r2SCAN+rVV10 run on La5AuTe4 (001) in I4/m finished: O adsorption energy with the functional used in this calculation = -1.90 eV